{"formula": "GeSb2SeTe3", "sg": "R3m", "xc": "vdW-DF-cx", "E_f [eV/atom]": -0.15}
{"formula": "Ag4Ga4S6TeSe", "sg": "P1", "xc": "DFT (PBE)", "mean atomic volume [Å³ per atom]": 23.6}